Calculated properties

## aqueous cleavage of the As-O bond of As(OH)2-OAs(OH)2 (a cluster model of the native oxide of a III-V compound of As) by HF with H3O⁺, direct mechanism with no adduct intermediate, 3 additional explicit waters, preformed etchant complex at 1 mol/L
r2SCAN-D4/SMD//B3LYP-D4 results
remark: this method missed its lab check; the change with temperature is unreliable
log10 of the pseudo-first-order Eyring rate constant per bond in s⁻¹ at 80 °C and 1 mol/L preassociated etchant: 3.9

## aqueous cleavage of the B-N bond of B(OH)2-NHB(NH2)2 (a cluster model of boron nitride) by water (helped by H3PO4), 1 M etchant, 3 more waters treated explicitly, associative channel
r2SCAN-D4/SMD//B3LYP-D4 results
remark: this method missed its lab check; the change with temperature is unreliable
log10 of the Eyring rate constant per bond (s⁻¹) at 80 °C and 1 M etchant: 6.0
log10 of the Eyring rate constant per bond (s⁻¹) at 160 °C and 1 M etchant: 5.6

## HF-promoted aqueous Si–F hydrolysis in Si(SiH3)3–F (a model cluster for Si after halogen etching), 1 M etchant, 3 more waters treated explicitly, associative channel
PBE0-D3(BJ)/SMD//B3LYP-D4 results
remark: this method missed its lab check; the change with temperature is unreliable
log10 of the Eyring rate constant per bond (s⁻¹) at 80 °C and 1 M etchant: 0.6

## Si-Ge bond breaking by HF(aq) in SiGe modeled as a SiH(SiH3)2-GeH3 cluster, 1 M etchant, 3 more waters treated explicitly, associative channel
ωB97M-V/C-PCM//B3LYP-D4 results
remark: this method missed its lab check; the change with temperature is unreliable; ωB97M-V's barriers for Ge and SiGe are far above those from measured etch rates
log10 of the Eyring rate constant per bond (s⁻¹) at 80 °C and 1 M etchant: -6.8

## Si-Sn bond breaking by HF2⁻(aq) in SiGeSn modeled as a SiH3-SnH3 cluster, 1 M etchant, 3 more waters treated explicitly, associative channel
r2SCAN-D4/SMD//B3LYP-D4 results
remark: this method missed its lab check; the change with temperature is unreliable
log10 of the Eyring rate constant per bond (s⁻¹) at 80 °C and 1 M etchant: 3.4

## aqueous cleavage of the Ti-N bond of Ti(NH2)3-NHTi(NH2)3 (a cluster model of a nitrogen-rich nitride of Ti) by F⁻, microsolvated by 3 extra waters, 1 mol/L etchant, metal binds the entering ligand first
LC-ωPBE-D3(BJ)/SMD//B3LYP-D4 results
remark: this method missed its lab check; the change with temperature is unreliable; rough, as its top isn't a saddle; the metal has fewer neighbors than in many solids, so may react far more easily than its film; the metal may hold too few waters; ωB97M-V's barriers on metals are below measured ones; forms with a further bridge, which can be much lower, were left out
log10 of the Eyring rate constant per bond (s⁻¹) at 80 °C and 1 M etchant: 7.0

## Ge-S bond breaking by HBr(aq) in GeS2 modeled as a GeH2(OH)-SGeH3 cluster, direct mechanism with no adduct intermediate, 3 additional explicit waters, preformed etchant complex at 1 mol/L
r2SCAN-D4/SMD//B3LYP-D4 results
remark: this method missed its lab check; the change with temperature is unreliable
log10 of the pseudo-first-order Eyring rate constant per bond in s⁻¹ at 80 °C and 1 mol/L preassociated etchant: 1.7

## aqueous Si–N bond cleavage in SiH(OH)2-NHSiH3 (Si3N4 cluster model) by H2O with the assistance of H3PO4, 1 M etchant, 3 more waters treated explicitly, associative channel
r2SCAN-D4/SMD//B3LYP-D4 results
remark: this method missed its lab check; the change with temperature is unreliable; ωB97M-V's Si-N barriers are far below those from measured etch rates
log10 of the Eyring rate constant per bond (s⁻¹) at 80 °C and 1 M etchant: 5.2
log10 of the Eyring rate constant per bond (s⁻¹) at 160 °C and 1 M etchant: 4.6

## Ge-Si bond breaking by OH⁻(aq) in SiGe modeled as a Ge(GeH3)2(OH)-SiH3 cluster, 1 M etchant, 3 more waters treated explicitly, associative channel
LC-ωPBE-D3(BJ)/SMD//B3LYP-D4 results
remark: this method missed its lab check; the change with temperature is unreliable; ωB97M-V's barriers for Ge and SiGe are far above those from measured etch rates
log10 of the Eyring rate constant per bond (s⁻¹) at 80 °C and 1 M etchant: -3.3

## aqueous-phase oxidation of Ga(OH)2(H2O)-AsH2 (a model cluster for GaAs) with H2O2 at the Ga-As bond, 1 further explicit water, etchant at 1 mol/L, multistep oxidation
r2SCAN-D4/SMD//B3LYP-D4 results
remark: this method missed its lab check; the change with temperature is unreliable; B3LYP-D4 and ωB97M-V disagree, so the saddle may be misplaced; the metal has fewer neighbors than in many solids, so may react far more easily than its film; the metal may hold too few waters; ωB97M-V's barriers on metals are below measured ones
log10 of the Eyring rate constant per bond (s⁻¹) at 80 °C and 1 M etchant: 3.0

## wet-chemical oxidation of the In-P bond in InP (In(OH)2(H2O)-PH2 cluster) by aqueous H2O2 containing H3O⁺, stepwise oxidation by 1 molar preassociated etchant with 3 added explicit waters
ωB97M-V/C-PCM//B3LYP-D4 results
remark: this method missed its lab check; the change with temperature is unreliable; probably too high, as this functional overestimates saddles with a long O-O bond; the metal has fewer neighbors than in many solids, so may react far more easily than its film; the metal may hold too few waters; ωB97M-V's barriers on metals are below measured ones
log10 of the pseudo-first-order Eyring rate constant per bond in s⁻¹ at 80 °C and 1 mol/L preassociated etchant: -5.3

## aqueous cleavage of the Si-O bond of Si(OH)-O at a corner of the prism Si6O9, on the edge between its two triangles, whose other corners bear H (a cluster model of SiO2) by HF, 1 M etchant, 3 more waters treated explicitly, associative channel
r2SCAN-D4/SMD//B3LYP-D4 results
remark: this method missed its lab check; the change with temperature is unreliable
log10 of the Eyring rate constant per bond (s⁻¹) at 80 °C and 1 M etchant: 2.5

## aqueous cleavage of the Si-Sb bond of SiH2(OH)-SbH2 (a cluster model of antimony-doped silicon) by water, microsolvated by 3 additional waters, in pure water, direct adduct-free channel
r2SCAN-D4/SMD//B3LYP-D4 results
remark: this method missed its lab check; the change with temperature is unreliable
log10(k_Eyring/s⁻¹) per bond at 80 °C in pure water: 3.5
log10(k_Eyring/s⁻¹) per bond at 160 °C in pure water: 3.9

## aqueous hydrolysis of the silicon–nitrogen bond by H2O in silicon nitride modeled as the Si(OH)3-NH2 cluster, in neat water with 6 additional explicit waters, associative route
LC-ωPBE-D3(BJ)/SMD//B3LYP-D4 results
remark: this method missed its lab check; the change with temperature is unreliable; ωB97M-V's Si-N barriers are far below those from measured etch rates
log10(k_Eyring/s⁻¹) per bond at 80 °C in pure water: 4.7
log10(k_Eyring/s⁻¹) per bond at 160 °C in pure water: 4.2

## Si-O bond-breaking reaction of water with the borosilicate glass model Si(OH)3-OB(OH)2 in aqueous solution (aided by H3PO4), 1 M etchant, 3 more waters treated explicitly, associative channel
LC-ωPBE-D3(BJ)/SMD//B3LYP-D4 results
remark: this method missed its lab check; the change with temperature is unreliable
log10 of the Eyring rate constant per bond (s⁻¹) at 80 °C and 1 M etchant: 0.6
log10 of the Eyring rate constant per bond (s⁻¹) at 160 °C and 1 M etchant: 0.9

## aqueous Si-Si bond oxidation reaction Si(SiH3)(OH)2-SiH3 + H2SO5 (cluster model of silicon), 3 additional explicit water molecules, 1 M preassociated etchant, single-step oxidation
PBE0-D3(BJ)/SMD//B3LYP-D4 results
remark: this method missed its lab check; the change with temperature is unreliable; B3LYP-D4 and ωB97M-V disagree, so the saddle may be misplaced
log10 of the pseudo-first-order Eyring rate constant per bond in s⁻¹ at 80 °C and 1 mol/L preassociated etchant: -3.1
log10 of the pseudo-first-order Eyring rate constant per bond in s⁻¹ at 130 °C and 1 mol/L preassociated etchant: -2.3

## the aqueous cleavage of the Si-Ge bond of SiH(GeH3)F-GeH3 (a cluster model of SiGe) by HF, 3 further explicit waters, etchant at 1 mol/L, associative path
r2SCAN-D4/SMD//B3LYP-D4 results
remark: this method missed its lab check; the change with temperature is unreliable; ωB97M-V's barriers for Ge and SiGe are far above those from measured etch rates
log10 of the Eyring rate constant per bond (s⁻¹) at 80 °C and 1 M etchant: -0.5

## Si-O bond breaking by H3PO4(aq) in SiO2 modeled as a Si(OH)F2-OSiH3 cluster, 1 M etchant, 3 more waters treated explicitly, associative channel
ωB97M-V/C-PCM//B3LYP-D4 results
remark: this method missed its lab check; the change with temperature is unreliable
log10 of the Eyring rate constant per bond (s⁻¹) at 80 °C and 1 M etchant: 3.1
log10 of the Eyring rate constant per bond (s⁻¹) at 160 °C and 1 M etchant: 3.0

## In-As bond breaking by OH⁻(aq) in InAs modeled as an In(OH)2(H2O)-AsH2 cluster, hydrolytic pathway, 1 M etchant, 3 added explicit waters
LC-ωPBE-D3(BJ)/SMD//B3LYP-D4 results
remark: this method missed its lab check; the change with temperature is unreliable; the metal has fewer neighbors than in many solids, so may react far more easily than its film; the metal may hold too few waters; ωB97M-V's barriers on metals are below measured ones
log10 of the Eyring rate constant per bond (s⁻¹) at 80 °C and 1 M etchant: -3.1

## the aqueous cleavage of the Si-O bond of Si(OH)3-OSiH3 (a cluster model of SiO2) by OH⁻ with N(CH3)4⁺, 3 further explicit waters, etchant at 1 mol/L, its parts already together, associative path
ωB97M-V/C-PCM//B3LYP-D4 results
remark: this method missed its lab check; the change with temperature is unreliable
log10 of the pseudo-first-order Eyring rate constant per bond in s⁻¹ at 80 °C and 1 mol/L preassociated etchant: 5.1

## aqueous HF + H3PO4 etch step that breaks the Si-O bond of the SiO2 model cluster Si(OH)2F-OSi(OH)3, explicit solvation by 3 extra waters, 1 molar etchant in preassociated form, associative channel
ωB97M-V/C-PCM//B3LYP-D4 results
remark: this method missed its lab check; the change with temperature is unreliable
log10 of the pseudo-first-order Eyring rate constant per bond in s⁻¹ at 80 °C and 1 mol/L preassociated etchant: 2.6
log10 of the pseudo-first-order Eyring rate constant per bond in s⁻¹ at 160 °C and 1 mol/L preassociated etchant: 2.1

## H2SO4-facilitated water attack on cluster-modeled SiO2 (Si(OSiH3)2F-OSiH3) with Si-O bond rupture in an aqueous medium, explicit solvation by 3 extra waters, 1 molar etchant in preassociated form, associative channel
PBE0-D3(BJ)/SMD//B3LYP-D4 results
remark: this method missed its lab check; the change with temperature is unreliable
log10 of the pseudo-first-order Eyring rate constant per bond in s⁻¹ at 80 °C and 1 mol/L preassociated etchant: 0.1
log10 of the pseudo-first-order Eyring rate constant per bond in s⁻¹ at 160 °C and 1 mol/L preassociated etchant: 0.5

## hydrolysis of the Ti–O bond in the TiO2 cluster model Ti(OH)2F-OTi(OH)3 by H2O in aqueous solution, hydrolysis pathway, in pure water, 3 extra water molecules treated explicitly
LC-ωPBE-D3(BJ)/SMD//B3LYP-D4 results
remark: this method missed its lab check; the change with temperature is unreliable; the metal has fewer neighbors than in many solids, so may react far more easily than its film; the metal may hold too few waters; ωB97M-V's barriers on metals are below measured ones; forms with a further bridge, which can be much lower, were left out
log10(k_Eyring/s⁻¹) per bond at 80 °C in pure water: 5.0
log10(k_Eyring/s⁻¹) per bond at 160 °C in pure water: 4.6

## aqueous oxidation of the Si-Si bond of Si(OH)-Si under the dimer of a nine-atom cage cut from Si(100) and capped with H (a cluster model of silicon) by HO2⁻, multistep oxidation in 1 M etchant with 3 extra explicit solvent waters
PBE0-D3(BJ)/SMD//B3LYP-D4 results
remark: this method missed its lab check; the change with temperature is unreliable
log10 of the Eyring rate constant per bond (s⁻¹) at 80 °C and 1 M etchant: 7.0